P21/c-phase HfO2 with 3.12% of the cation sites taken by Sc and 1.56% of the anion sites taken by F, stress-free, one quasi-random Hf31ScO63F cell
functional: LDA
remark: not checked against measurements
minimum pseudocubic lattice parameter: 5.051 angstrom
pseudocubic lattice parameter bpc, with apc ≤ bpc ≤ cpc: 5.138 angstrom
longest pseudocubic lattice parameter: 5.217 angstrom

otherwise clean Si0.5Ge0.5(001)-2×1, strained to the lattice of Si (−2.0%), reaction H* + H* → H2(g) (recombinative desorption) at the two atoms of one dimer (Si-H and Si-H), 2.36 nm² cell
functional: rev-vdW-DF2//r2SCAN+rVV10
remark: not checked against measurements; one random arrangement of the alloy
ΔE_rxn (separated products): 1.68 eV
reaction energy, final state = products on the surface before desorption: 1.62 eV
desorption energy of the volatile product: 0.06 eV

a-In-Zn-O (cation ratio In:Zn = 1:2), Zn atom (bonded to 3 O; 3.94 Å from the defect) at an O vacancy (charge +2; the missing O was bonded to 1 In and 3 Zn; nearest metals Zn at 2.0 Å, Zn at 2.2 Å, In at 2.4 Å, Zn at 2.7 Å and Zn at 3.3 Å)
functional: r²SCAN
remark: not checked against measurements; a learned potential made the glass; includes a lasting rearrangement of the glass; without the cell's charged background, about 0.2 eV higher per unit of positive charge; with the core hole its sign may differ
Zn 1s binding energy shift in the initial-state approximation, relative to the Zn mean in the pristine film: 0.69 eV
change in the atom's initial-state Zn 1s binding energy on introducing the defect: -0.09 eV

a-In-Ga-O (cation ratio In:Ga = 1:1), Ga atom (neighbours O at 1.81, 1.81 and 1.83 Å; nearest metal Ga at 3.04 Å; 1.98 Å from the defect) with the most spin in its sphere at an O vacancy (charge +1; the missing O was bonded to 2 In and 1 Ga; nearest metals Ga at 2.0 Å, In at 2.1 Å, In at 2.2 Å, Ga at 3.7 Å and In at 3.7 Å)
functional: HSE06 on r2SCAN geometries
remark: a learned potential made the glass; this form is never the stable one in HSE06
integrated s spin density within the atom's PAW sphere: 0.037 electrons
on-site p spin magnetisation within the PAW radius: 0.052 electrons
atomic d spin population ρd within the PAW radius: 0.010 electrons

cubic Rh (space group Fm-3m), freestanding 1.76-nm-thick (111)-oriented thin film, 8 atomic layers, 300 K, current along [10-1]
functional: PBEsol on rescaled r2SCAN geometries
remark: not checked against measurements; the relaxation wasn't fully converged; functionals differ widely on its moments
ballistic conductance per unit width: 40.8 G₀/nm
ballistic conductance per unit area: 1.81 ×10¹⁵ S/m²
bulk-normalized ballistic conductance per area: 0.778
conductivity relative to bulk at the same constant relaxation time: 0.642

dissociation of adsorbed cyclo[CH(SiH)CHCHCHCH] into adsorbed Cp and SiH on the Si-terminated C49-TiSi2(021) surface (lattice parameters a < c < b)
functional: rev-vdW-DF2
stretched Si-C bond length in the TS geometry (bond breaking): 2.25 angstrom
modulus of the imaginary harmonic frequency of the transition structure on a rigid slab: 90 cm-1
net Bader charge of the adsorbate at the transition state: -0.40 e
zero-point vibrational energy correction to the forward reaction barrier: -0.04 eV

bare Mo(110), surface Mo atom (bonded to 10 Mo, and to 2 Cl of the adsorbate; 0.1 Å above the adsorbate-free surface's top heavy atom) beside the adsorbed product of the step MoCl3* → MoCl2* + Cl* (earlier: MoCl5 dissociates at its bond to Cl, then the fragment gives Cl to the face), coverage 0.89 per nm²
functional: PBEsol ΔSCF on r2SCAN+rVV10 geometries
remark: its lab check passed, but had no case like this; the product may have lower forms
Mo 3d5/2 core-electron binding energy (CEBE) from EF on a scale anchored to one measured line: 227.83 eV
Mo 3d5/2 BE shift from the substrate signal: -0.07 eV

Ir adatom on freestanding pristine 1H-WSe2 monolayer, biaxially stretched by 2%
functional: r2SCAN+rVV10
remark: this method missed its lab check
depth of the deepest binding site below the free-atom energy (positive if bound): 3.58 eV
energy of the Ir atom at its global minimum site, bulk Ir as reference: 4.00 eV